Computed values

Q: What does PBEsol give for hexagonal Ag1 Ca2 Li1 P2 (No. 187)?
A: The lowest zone-center optical phonon frequency (negative if imaginary) is 29.46 cm⁻¹.

Q: What does HSE06 give for Sn4PbSiN2 (P2/m)?
A: The lowest zone-center optical phonon frequency (negative if imaginary) is -261.4 cm⁻¹.

Q: What does PET-OMat-S (machine-learned potential) give for trigonal Ag4 In3 Sn3 (No. 156)?
A: The lowest zone-center optical phonon frequency (negative if imaginary) is 31.09 cm⁻¹.

Task: estimate the rVV10 result for monoclinic MnMoO4 (manganese molybdate) (No. 15) (remark: not the ground state).
Answer: lowest zone-center optical phonon frequency (negative if imaginary) 76.77 cm⁻¹

Q: What does r2SCAN give for tetragonal Ag2 Cd1 S4 Si1 (No. 121)?
A: The lowest zone-center optical phonon frequency (negative if imaginary) is 35.62 cm⁻¹.

Task: estimate the PBEsol result for Cu8InSn2 (C2/m).
Answer: lowest zone-center optical phonon frequency (negative if imaginary) 60.57 cm⁻¹

Task: estimate the SevenNet-0 (machine-learned potential) result for Sr2Pd3AgBi4 (P-4m2).
Answer: lowest zone-center optical phonon frequency (negative if imaginary) -27.53 cm⁻¹

Q: What does PBEsol give for monoclinic Au1 V1 (No. 11)?
A: The lowest zone-center optical phonon frequency (negative if imaginary) is 37.02 cm⁻¹.